Simulation summary

Q: What does optB88-vdW//rev-vdW-DF2 give for the elementary step CH₃CH(CH₃)NC(CH₃)NC(CH₃)₂O* + * → CH₃CH(CH₃)NC(CH₃)NC(CH₃)CH₃* + O* on Cu(111) (remark: the same calculation in rev-vdW-DF2 missed its lab check; the top lies below the separated reactants or products)?
A: The activation barrier from the adsorbed reactant is 0.83 eV.

Q: What does B2GP-PLYP-D3(BJ)//ωB97X-D3(BJ) give for the gas-phase dissociation SiCl2(NMe3) → SiCl2 + NMe3 (remark: not checked against measurements)?
A: The bond dissociation energy at 0 K is 1.22 eV.

Task: estimate the RPBE result for the TaC(100)-supported Pt_5 cluster (bare support) (minimum-energy configuration found, non-reacted with the surface) (remark: the same calculation in r2SCAN+rVV10 missed its lab check; a larger cell may hold a lower, longer shape).
Answer: binding energy per atom against isolated adatoms (positive if bound) 0.45 eV, energy to detach one atom as an isolated adatom 0.58 eV, energy per atom relative to the bulk metal 0.23 eV, binding energy per atom against free atoms (positive if bound) 4.60 eV and energy to split into adsorbed clusters of 3 and 2 atoms 0.73 eV

Task: estimate the HSE06-D3(BJ)//r2SCAN+rVV10 result for the etch step (*Si)SiF3 + HCl(g) → *SiH + SiClF3(g) (HCl breaking the last Si-Si back bond; once the site has reacted with 2 HF) on Si(100)-(2×1):H with one H on each dimer atom (1.18 nm² surface cell) (remark: not checked against measurements).
Answer: adsorption energy before reaction (negative if bound) -0.21 eV and reaction energy (from the separated reactants to the separated products, at the best site found) -0.80 eV

Q: What does ωB97M-V/SMD//B3LYP-D4 give for the Si-O bond-breaking step in wet etching of Hf silicate by aqueous OH⁻ (cluster model Si(OH)₃-OHf(OH)₃) (plus 3 explicit H2O, etchant conc. 1 M, proceeding associatively on a path other than the lowest found) (remark: this method missed its lab check; the metal has fewer neighbors than in many solids, so may react far more easily than its film; the metal may hold too few waters; forms with a further bridge, which can be much lower, were left out)?
A: The Gibbs energy barrier at 25 °C (largest rise from the reactants or any minimum reached first) is 78.9 kJ/mol.

Q: What does RPBE give for C at the coincidence interface between Ir(111) and bcc Ta(110) (Γ = 1/0.77 atoms/nm², 6:5 interface supercell, twisted by 19.5°, Ta lattice strained 0.8% and -1.3%) (remark: not checked against measurements; an idealized interface, with no sites tried inside the Ta)?
A: The segregation energy from an interstitial site in bulk Ir (negative if bound) (most stable site) is -2.38 eV.

Task: estimate the PBE0-D3(BJ) result for the gas-phase reaction BCl3 + H2O → BCl2(OH) + HCl.
Answer: magnitude of the transition state's imaginary frequency 1034 cm-1, O-H distance in the transition state (breaking bond) 1.241 Å, B-Cl distance in the transition state (breaking bond) 2.249 Å, Cl-H distance in the transition state (forming bond) 1.527 Å and B-O distance in the transition state (forming bond) 1.478 Å

Task: estimate the rev-vdW-DF2//r2SCAN+rVV10 result for tris(acetylacetonato)ruthenium adsorbed on amorphous MoO₃ surface bearing 4.1 OH groups per square nanometer, a model of the native oxide on Mo metal (1.46 nm² supercell) (remark: not checked against measurements; an electron probably moves on adsorption; one patch of a glass that a learned potential made; the adsorbed molecule is an ion).
Answer: molecular adsorption energy (negative if bound) -1.50 eV